First-principles data

gas-phase ion-pair formation e⁻ + TaCl(OMe) → Ta(OMe)⁺ + Cl⁻ + e⁻ by B2GP-PLYP-D3(BJ)//ωB97X-D3(BJ) (remark: not checked against measurements; a ground state's spin is unsure) -> 0 K thermochemical limit for the reaction 8.41 eV
the reaction SiHOCH(CH2N(CH3)2)(CH3)* → SiOCH(CH2N(CH3)2)(CH3)* + H* on Ni-terminated δ-Ni2Si(100) (axes b < a < c) by optB88-vdW//rev-vdW-DF2 (remark: the same calculation in rev-vdW-DF2 missed its lab check; no saddle, as the path falls straight to the products) -> forward barrier on the proposed reaction coordinate, measured from the adsorbed reactant 0.44 eV
HfCl4(s), infinite chains, sp. gr. P2/c, primitive cell containing 2 f.u. by rev-vdW-DF2 -> density ρ 3.934 g/cc, unique-axis length 7.348 Å, lowest optical phonon frequency ω_opt(Γ) 41 cm⁻¹
amorphous SiO2 with 4.1 OH per nm², reaction O-[C3H9Si]* + MoCp2H2 → O-MoH(C5H5)2* + [C3H9Si]H (MoCp2H2 = bis(cyclopentadienyl)dihydridomolybdenum) at a full inhibitor layer of (dimethylamino)trimethylsilane (bound by SiMe3(NMe2) + H* → SiC3H9* + C2H7N; 2.8 per nm²), 1.45 nm² cell by ωB97M-V//r²SCAN+rVV10 (remark: not checked against measurements; one patch of a glass that a learned potential made; the slab has a lower form) -> reaction energy with the products still adsorbed, referenced to the separated reactants 1.14 eV, overall reaction energy, separated reactants to separated products 0.78 eV
corundum (Al2O3), defect pair of Al-site Si and an Al monovacancy, charge +1, spin 3/2, about C3 symmetry, nucleus: Al with 6 O at 1.85 to 1.96 Å, 4.0 Å from the atom with the most spin, mean of 3 alike by PBEsol on HSE06 geometries (remark: the ground state is unsure) -> ²⁷Al CQ 3.03 MHz, Voronoi spin population of the atom 0.007 electrons
isolated system of one neutral chlorine atom and one neutral osmium atom, most stable electronic state found, E = 0 for the dissociated atoms by scalar-relativistic LDA (remark: not checked against measurements; lacks spin-orbit coupling, which matters here) -> interaction energy ΔE_int at 1 Å 126.4 eV, interaction energy ΔE_int at 1.1 Å 77.35 eV, interaction energy ΔE_int at 1.2 Å 46.63 eV, interaction energy ΔE_int at 1.3 Å 27.39 eV, interaction energy ΔE_int at 1.4 Å 15.18 eV, interaction energy ΔE_int at 1.5 Å 7.430 eV
gaseous SnBr3⁺, singlet, cation of: tin tribromide by ωB97X-D3(BJ) -> center-to-ligand Sn-Br separation 2.359 Å, Br–Sn–Br angle 120 degrees
clean CoSi2(111) surface with Si–Co–Si trilayer termination, surface Co atom (bonded to 5 Si, and to O of the adsorbate; 0.5 Å below the adsorbate-free surface's top heavy atom) beside reacted O3 (split into 2 × O (on Si) and O (on Co and Si)), adsorbed at a surface density of 0.91 × 10¹⁴ per cm² by PBEsol ΔSCF on r²SCAN+rVV10 geometries (remark: its lab check passed, but had no case like this; other products may be lower) -> Co 2p3/2 binding energy shift relative to the substrate peak -0.43 eV
HCOOH(ads) → CHOH(ads) + O(ads) on Ru(0001) at a PhEt precoverage of 1.3 nm⁻², 1.59 nm² cell, PhEt: ethylbenzene by rev-vdW-DF2 (remark: this method missed its lab check on clean surfaces' barriers; the clean surface's cell may differ in width) -> ΔETS relative to the clean surface (gas-phase reference for both) 0.01 eV
gas-phase oxidative addition CoCp(CO) + SiH2Cl2 → Co(SiH2Cl)CpCl(CO) by r²SCAN-D4//ωB97X-D3(BJ) (remark: the same calculation in ωB97M-V missed its lab check on transition metals' reaction enthalpies) -> enthalpy change from reactants to products at 298 K -80.5 kJ mol⁻¹
a-InGaZnO4 cooled at a rate of 270 × 10¹² K/s, Zn atom (with a share of the trapped electrons; neighbours O at 2.00, 2.01, 2.14 and 2.15 Å; nearest metal In at 2.72 Å; 5.16 Å from the defect) at an O vacancy holding one H (charge -1; as H on metal; the missing O was bonded to 2 In and 2 Ga; nearest metals Ga at 2.1 Å, In at 2.4 Å, Ga at 2.4 Å, In at 2.8 Å and In at 3.2 Å) by r²SCAN (remark: not checked against measurements; a learned potential made the glass; it may ionize in a larger cell; metals trap two of the electrons, and in HSE06 such forms are almost never as stable as charge +1; includes a lasting rearrangement of the glass; without the cell's charged background, about 0.2 eV higher per unit of positive charge; with the core hole its sign may differ) -> initial-state chemical shift of the Zn 1s binding energy from its mean in the defect-free film 0.38 eV, Zn 1s binding energy shift without final-state effects, relative to the same atom in the absence of the defect 0.35 eV
(110) face of niobium with one zinc atom incorporated substitutionally in its first atomic layer by RPBE on rescaled rev-vdW-DF2 geometries (remark: the same calculation in rev-vdW-DF2 missed its lab check on pure metals) -> ΔE_sub (Zn from Zn(s), Nb to Nb(s)) -0.46 eV, ΔE_seg (this site minus the equivalent site at 4.6 Å depth) -0.51 eV